Calculated properties

ωB97X-D3(BJ) predicts that the homogeneous gas-phase protolytic reaction between SiH3N(CH3)2 and N2H4 producing SiH3NHNH2 and HN(CH3)2 has a Si-N distance (new bond, first product) of 1.72 Å, a Si-N Mayer BO (bond formed, product 1) of 1.12, a charge on Si in the first product from Hirshfeld population analysis of 0.34 e, a new H–N bond length in the second product of 1.01 Å and a Mayer bond order between the newly bonded H and N atoms in the second product of 0.98. transition-state theory on r²SCAN+rVV10 predicts that the reaction [C4H9S]* + Ru(EtCp)(dmpd) → dmpd* + [C4H9S]Ru(EtCp) (Ru(EtCp)(dmpd) = (2,4-dimethylpentadienyl)(ethylcyclopentadienyl)ruthenium) at a full inhibitor layer of butanethiol (bound by BuSH → C4H9S* + ½ H2; 5.7 per nm²), less one molecule per cell, on clean Ru(0001) (cell footprint 1.57 nm², gas pressure set to 10 Pa) (remark: not checked against measurements; a higher saddle may lie on the way; from a constrained structure, not a true saddle; the separated products may be too high; with estimated vibrations) has a lg(r_net / s⁻¹) per site, competing pathways excluded, T = 150 °C of -37.6, a lg(r_net / s⁻¹) per site, competing pathways excluded, T = 250 °C of -29.8 and a lg(r_net / s⁻¹) per site, competing pathways excluded, T = 350 °C of -24.6. r²SCAN+rVV10 predicts that the band of the O-H stretch of hydrogen-bonded OH bonded to Mo (one mode per cell) at the reacting site after the step O-MoCl4* + H2O → O-MoCl3(OH)* + HCl (earlier: MoCl5 binds at O-H and loses Cl as HCl) on α-cristobalite SiO2(101) with 4.9 single silanols per nm² (1.6 nm² cell) (remark: not checked against measurements; the product may have lower forms) has a surface-normal component of the infrared intensity per cell of 140 km/mol. HSE06 gives O on C's site next to interstitial F in 4H-SiC (P63mc) (4H polytype, charge 0, spin 1/2, on the quasi-cubic site of C, about Cs symmetry, nucleus: Si with 4 C at 1.87 to 1.89 Å, 2.73 Å from the atom with the most spin, mean of 2 alike) (remark: the isotropic part lacks core polarization) a ²⁹Si HFC A_xx (principal value of smallest magnitude) of -6.36 MHz, an intermediate-magnitude principal value of the ²⁹Si hyperfine tensor of -6.55 MHz and a silicon-29 hyperfine interaction along the principal axis of strongest coupling of -11.9 MHz.